Simulation summary

According to r2SCAN, CaLa2Ru [R-3m] (remark: without LO-TO splitting) has a highest Γ-point phonon frequency of 134 1/cm.
According to HISS, TaRuNiAl [F-43m, #216] (remark: doubtful: the average over energy may be far from the value at the Fermi level itself, and can even change the other way) has a mean density of states in a window of roughly ±0.2 eV centred on EF of 0.532 states/eV per atom.
At the r2SCAN level, Zn8Se5Te3 [P3m1, #156] shows a wavenumber of the lowest-lying optical phonon at the Brillouin zone centre (negative if imaginary) of 23.04 1/cm, a directionally averaged lattice thermal conductivity κL at 300 K of 9.369 W/(m K), a basal-plane (⊥ c) lattice thermal conductivity at T = 300 K of 10.42 W/(m K), a lattice thermal conductivity parallel to c (300 K) of 7.265 W/(m K) and a mean phonon thermal conductivity κph at 300 K, excluding phonon-isotope scattering of 9.786 W/(m K).
According to r2SCAN, SrSn4Se5 [Immm, #71] (-1% axial strain in the [010] direction) has an E_strain of 1.157 meV/atom and an applied uniaxial stress (σ > 0 for tension) of -1.341 GPa.